Computed values

1. monoclinic (P21/c) ZrO2 with La on 6.25% of the cation sites and compensating vacancies on 1.56% of the O sites, clamped to the polar phase's (001) plane at +1% biaxial strain, in its own lowest orientation, one quasi-random Zr30La2O63 cell: DFT-LDA (remark: not checked against measurements) energy relative to the polar Pca21 film -16.7 meV per formula unit
2. bixbyite In2O3(111) with a fluorinated surface holding 10.1 F per nm², etch step *InF3 + *O + HF(g) + HF(g) → *InF3-F + *O-H + HF(g) (HF splitting its H-F bond over InF3 and O, with a second HF as the proton's relay), at a site with one In that starts bonded to O at 2.09, O at 2.17, O at 2.29, F at 2.11, F at 2.16 and F at 2.24 Å, 1.78 nm² cell: HSE06-D3(BJ)//r2SCAN+rVV10 (remark: one edge is a state of the slab's back; the surface has many forms, and lower ones may exist) calculated gap of the thin slab with its surface states (before the step) 2.50 eV, highest occupied level of the slab (before the step, relative to vacuum) -8.45 eV, lowest unoccupied level of the slab (before the step, relative to vacuum) -5.96 eV